SrAl2Te4 in P4/nbm, -2% biaxial strain in the (110) plane / DFT (PBEsol) / calculated electronic band gap 1.13 eV
In5AlP4As2 in P3m1, +0.8% biaxial strain in the (0001) plane / PET-MAD-S 1.6 (machine-learned potential) / strain energy Es 1.407 meV per atom / average in-plane stress (σxx + σyy)/2 (tensile > 0) 1.086 GPa
Ga2Al2AsSb3 in P3m1, -1% biaxial strain in the (11-20) plane / DFT (r2SCAN) (remark: without LO-TO splitting) / highest phonon wavenumber at q = 0 (without LO–TO splitting) 341 cm-1
HfZrTa2N4 in Pmm2 / DFT (PBEsol) / lowest optical-branch frequency at the BZ center (negative for an imaginary mode) 124.0 cm-1 / λe-ph 0.359 / conduction-electron mean free path at 300 K 7.608 nm
AuNiIn in F-43m / DFT (r2SCAN) / crystallographic density Dx 10.64 g/cm^3 / mean distance to the closest neighbouring atom 2.658 Å / unit-cell parameter a 6.139 Å / average of the 4 shortest interatomic distances from the Ni site 2.658 Å
TiCuCoAl in F-43m / DFT-LDA / formation energy -0.47 eV/atom
Heusler FeCo2In in Fm-3m / DFT (PBEsol) (remark: without LO-TO splitting) / highest phonon wavenumber at q = 0 (without LO–TO splitting) 246 cm-1
3R-silver aluminum oxide / hybrid DFT (HSE06) / calculated smallest valence-to-conduction band gap at the same k-point 4.185 eV
CuInSSe in I2_12_12_1, -0.75% uniaxial strain along [001] / hybrid DFT (HSE06) / mean atomic volume 23.1 Å3/atom
Pb8S3SeTe4 in R-3m / DFT (PBEsol) / incompressibility 51 GPa
Hf3S3Se2Te in R3 / SCAN+rVV10 / conduction-band effective mass 0.54 m0
BaCaAg2AsP in C2/m / hybrid DFT (HSE06) / mean atomic volume 24.2 Å3/atom